Computed values

| Formula | Symmetry | Case | Method | Remark | Result |
|---|---|---|---|---|---|
| dimerized (100) face of Si₀.₅Ge₀.₅, each dimer carrying OH on its silicon atom and H on its germanium atom, with the OH groups zigzagging from side to side along the row | - | surface Ge atom (bonded to H and 2 Ge, and to Cl of the adsorbate; 1.6 Å below the adsorbate-free surface's top heavy atom) beside reacted Cl2 (split into Cl (on Ge) and Cl (on Si)), coverage 0.82 per nm² | r2SCAN on r2SCAN+rVV10 geometries | one random arrangement of the alloy; other products may be lower | Q_Bader of Ge (ground state) 0.75 e; Ge Bader charge (core-hole state, incl. hole charge) 0.58 e |
| diamond-cubic Ge | Fd-3m | Ag on Ge's site, at the measured lattice, charge +1, atom: Ge with 4 Ge at 2.45 to 2.48 Å, 4.0 Å from the defect | r2SCAN meta-GGA | the ground state's spin is unsure | QTAIM atomic charge of Ge in the ground state 0.01 e; shift in the QTAIM atomic charge of Ge from its value in the defect-free crystal 0.01 e |
| iridium oxide | P4₂/mnm | added Ge atom, having taken the site of one Ir, which it pushed off | r2SCAN meta-GGA | - | net Bader charge of germanium 2.23 e; local magnetic moment on Ge 0 μB; trace of the relaxation volume tensor 13.5 Å^3; minimum Ge-O distance 1.73 Å |
| zinc-blende ZnS | F-43m | Ge on Zn's site, charge +2, atom: Ge with 4 S at 2.26 Å, part of the defect | r2SCAN meta-GGA | - | QTAIM atomic charge of Ge in the ground state 1.38 e |